## amorphous HfO2 with 6.7 OH per nm², surface Hf atom (bonded to 6 O, and to N of the adsorbate; 2.9 Å below the adsorbate-free surface's top heavy atom) beside intact adsorbed Mo(NMe2)4, coverage 0.84 per nm²
r2SCAN ΔSCF on r2SCAN+rVV10 geometries results
remark: its lab check passed, but had no case like this; one small patch, and a learned potential made the glass; a lower magnetic state wasn't used; at best metastable, as a reacted form is lower; less sure for a transition metal in a compound
initial-state contribution to the Hf 4f7/2 core-level shift relative to the substrate peak: 0.42 eV